Computed values

Q: What does r2SCAN give for Zr3Rh4Cu [No. 47]?
A: The absorption of a small sphere in water (400 to 700 nm) is 9.6 μm²/μm³ and the absorption of a small sphere in water (700 to 1350 nm) is 4.7 μm²/μm³.

Q: What does HSE06 give for Li6CoBr8 [No. 225]?
A: The calculated band gap is 3.83 eV.

Task: estimate the r2SCAN result for Tl3HgZn2F9 [P-3m1].
Answer: energy of formation -2.15 eV per atom

Task: estimate the r2SCAN result for CaIrGe [P21/c].
Answer: interband ε2 (3 eV) 13 and interband ε2 (5 eV) 6.2

Task: estimate the r2SCAN result for Zr3Fe2Si3 [No. 63].
Answer: electrons per atom (filled shells, Zr 4d) 3.2, band centre from the Fermi level (filled shells, Zr 4d) -2.21 eV, electrons per atom (filled shells, Fe 3d) 6.9, band centre from the Fermi level (filled shells, Fe 3d) -2.40 eV, electrons per atom (filled shells, Si 3p) 3.1 and band centre from the Fermi level (filled shells, Si 3p) -3.41 eV

Task: estimate the r²SCAN+rVV10 result for KCdI2Br [P21/m].
Answer: energy above hull 38 meV/atom, cohesive energy 2.51 eV/atom, density 4.39 g/cm³ and formation energy with spin-orbit coupling -1.170 eV/atom

Task: estimate the r²SCAN+rVV10 result for C16H10Br2O3 [No. 2].
Answer: electrons per atom (filled shells, Br 4p) 5.0 and band centre from the valence band top (filled shells, Br 4p) -2.37 eV

Q: What does r2SCAN give for Pd6Ag2S [No. 225]?
A: The mean Bader basin volume (Pd) is 16.4 Å³, the mean Bader basin volume (Ag) is 17.1 Å³ and the mean Bader basin volume (S) is 11.7 Å³.

Q: What does r2SCAN give for Ba3Pt8Cu [No. 160]?
A: The states at the Fermi level is 0.63 per eV per atom.

Q: What does r2SCAN give for TiNbSi [No. 62]?
A: The mean Bader charge (Ti) is 1.25 e, the mean Bader charge (Nb) is 0.34 e and the mean Bader charge (Si) is -1.59 e.

Task: estimate the r2SCAN result for pyrochlore Dy2Tc2O7.
Answer: bulk over shear modulus 2.01, longitudinal sound speed 6.61 km/s, transverse sound speed 3.61 km/s, mean sound speed 4.03 km/s, Debye temperature 523 K and minimum lattice thermal conductivity 1.5 W/(m K)

Q: What does r²SCAN+rVV10 give for Na3Ce2ZrSe6 [No. 12]?
A: The field gradient Vzz (Zr) is 4.84 ×10²¹ V/m², the field gradient's asymmetry (Zr) is 0.46, the quadrupole coupling size (Zr) is 20.6 MHz and the highest NQR line (Zr) is 5.95 MHz.

Q: What does r2SCAN give for Au5Si2Bi2 [No. 2]?
A: The states at the Fermi level is 0.30 per eV per atom.

Q: What does r2SCAN give for ZrSn(PO4)2 [No. 12]?
A: The mean Bader charge (Zr) is 2.80 e, the mean Bader charge (Sn) is 1.61 e, the mean Bader charge (P) is 3.88 e and the mean Bader charge (O) is -1.52 e.

Task: estimate the r2SCAN result for Ta2Nb2Pd [No. 69].
Answer: quadrupole coupling size (Nb) 29.7 MHz, highest NQR line (Nb) 4.93 MHz, field gradient Vzz (Pd) -4.73 ×10²¹ V/m², field gradient's asymmetry (Pd) 0.24, quadrupole coupling size (Pd) 75.6 MHz and highest NQR line (Pd) 22.4 MHz

Task: estimate the r2SCAN result for CuMgInF6 [No. 102].
Answer: electrons per atom (filled shells, F 2p) 5.7 and band centre from the Fermi level (filled shells, F 2p) -6.90 eV

Task: estimate the r²SCAN+rVV10 result for C14H30O22S2Zn [P-1].
Answer: hole mass (along b) 3.5 m_e

Q: What does r²SCAN+U give for Pb2NiPuO8 [No. 65]?
A: The volume is 13.5 Å³ per atom.

Q: What does r²SCAN+rVV10 give for Ba2HgBi2 [No. 36]?
A: The colour CIELAB (L*) is 74, the colour CIELAB (a*) is -2, the colour CIELAB (b*) is 1 and the colour CIELAB (C*) is 2.

Task: estimate the r²SCAN+U result for RbKNpBr6 [P-31c].
Answer: electrons per atom (filled shells, Rb 4p) 6.0, band centre from the valence band top (filled shells, Rb 4p) -9.23 eV, electrons per atom (filled shells, K 3p) 6.0, band centre from the valence band top (filled shells, K 3p) -11.86 eV, electrons per atom (filled shells, Np 6d) 2.2 and electrons per atom (filled shells, Np 5f) 3.8

Q: What does r²SCAN+U give for Mn3OF8 [No. 9]?
A: The mean Bader basin volume (Mn) is 7.2 Å³, the mean Bader basin volume (O) is 14.0 Å³ and the mean Bader basin volume (F) is 13.3 Å³.

Task: estimate the r²SCAN+U+rVV10 result for TlPbCrCl6 [No. 149].
Answer: mean electron mass 3.90 electron masses

Q: What does r2SCAN give for Ag2SnV3S6 [No. 189]?
A: The mean Bader basin volume (Ag) is 21.3 Å³, the mean Bader basin volume (Sn) is 25.1 Å³, the mean Bader basin volume (V) is 8.9 Å³ and the mean Bader basin volume (S) is 19.6 Å³.

Q: What does r²SCAN+rVV10 give for Bi4As3 [No. 166]?
A: The absorption of a small sphere in water (400 to 700 nm) is 5.3 μm²/μm³ and the absorption of a small sphere in water (700 to 1350 nm) is 1.4 μm²/μm³.

Q: What does r²SCAN+U give for YMg30VO32 [No. 123]?
A: The net moment is 0.05 μB per atom.

Q: What does r²SCAN+U give for PbNiIn2O6 [No. 146]?
A: The electron density of states mass is 0.19 m_e, the effective density of conduction states at 300 K is 2.1e+18 per cm³, the distance to the next conduction band of its spin is 1.96 eV, the hole mass is 7.4 m_e, the hole density of states mass is 11 m_e and the effective density of valence states at 300 K is 9.7e+20 per cm³.

Task: estimate the r2SCAN result for TaB3 [No. 12].
Answer: resistivity times mean free path along worst axis 14.7 ×10⁻¹⁶ Ω m²

Q: What does r2SCAN give for Sr2IrGe2 [No. 12]?
A: The volume is 24.9 Å³ per atom.

Q: What does r2SCAN give for La4AuGaO [Cmcm]?
A: The resistivity times mean free path along worst axis is 127 ×10⁻¹⁶ Ω m².

Task: estimate the r2SCAN result for HfTi2NiCu2Al3 [No. 38].
Answer: electrons per atom (filled shells, Cu 3d) 9.6, band centre from the Fermi level (filled shells, Cu 3d) -3.75 eV, electrons per atom (filled shells, Al 3p) 2.6 and band centre from the Fermi level (filled shells, Al 3p) -3.20 eV

Task: estimate the r2SCAN result for MgHfRh2 [No. 123].
Answer: calculated band gap with spin-orbit coupling 0.00 eV

Q: What does r²SCAN+rVV10 give for Cs4CeSm3S8 [No. 166]?
A: The net moment without the 4f moments of Sm is 1 μB per formula unit and the magnetisation without the 4f moments of Sm is 0.024 T.